Computed values

We ran DD-r²SCANH on Nb(Sn)^0 (4-fold site) in Nb4Pt5Sn5 [I-4] (28-atom simulation cell) and found that its calculated widest gap near the Fermi level is 0.512 eV, its calculated gap between filled and empty levels is 0.512 eV, its net spin moment of the cell is 1 μB and its largest spin moment on one atom is 0.395 μB.

We ran r²SCAN+D3(BJ) on Zr(Cu)^0 (next to 1 Cu, 2 S, 2 Te and 2 Zr) in Cu2ZrSTe2 [P-1] (relative to the pure elements, supercell of 24 atoms) (remark: doubtful: it includes the strain energy of another functional's geometry) and found that its formation energy is -0.35 eV.